We ran r²SCAN on wurtzite Al$_{0.67}$Sc$_{0.33}$N containing 16.7 at.% yttrium relative to total cations ((0001) film, -1% biaxial strain, Al$_{24}$Sc$_{16}$Y$_8$N$_{48}$ SQS cell, homogeneous polarization switching via the h-BN-like structure) and found that its ferroelectric polarization P$_s$ along c, half of the total reversal 2P_s is 98.6 μC/cm².